We ran r²SCAN on GaHNaP (P3m1, no. 156) and found that its CBM effective mass is 0.31 m₀. We ran LDA on AlCs2H5 (P4/mmm, no. 123) and found that its CBM effective mass is 0.45 m₀. We ran r²SCAN on InGaBP3 (P3m1) and found that its CBM effective mass is 0.16 m₀. When ordered Al0.25Ga0.75SeF (P3m1, no. 156) is calculated with rVV10, the CBM effective mass is 0.22 m₀. We ran r²SCAN on Br6NaRbTe (P312, no. 149) and found that its CBM effective mass is 1.63 m₀. We ran LDA on ordered Cs1.5Na1.5H2F (Amm2, no. 38) and found that its CBM effective mass is 1.02 m₀. We ran r²SCAN+SOC on Br4CsCu2Tl (I222, no. 23) and found that its CBM effective mass is 0.87 m₀. When ordered In0.4Ga0.2Al0.4P (I-4m2, no. 119) is calculated with r²SCAN (remark: doubtful), the CBM effective mass is 0.33 m₀. When F7InLuY (Amm2, no. 38) is calculated with BEEF-vdW, the CBM effective mass is 1.04 m₀. When Pb4MgSe5 (R-3m) is calculated with HSE06, the CBM effective mass is 0.23 m₀. We ran HSE12s+SOC on Al2Cs2P2S (C2/m, no. 12) and found that its CBM effective mass is 0.40 m₀. We ran SG4 on BiGa2LaO6 (R3, no. 146) and found that its CBM effective mass is 0.46 m₀. When Al2Ga2N3P (Cm) is calculated with r²SCAN+D3(BJ)-ATM, the CBM effective mass is 0.23 m₀. When ordered Mg0.5Hg0.5SiP2 (I-4, no. 82) is calculated with r²SCAN, the CBM effective mass is 0.27 m₀. When Mg3Cd2HgS6 (P3m1) is calculated with r²SCAN, the CBM effective mass is 0.22 m₀. We ran LDA+U on Ba3Hf2SnO9 (P-3m1) and found that its CBM effective mass is 0.73 m₀.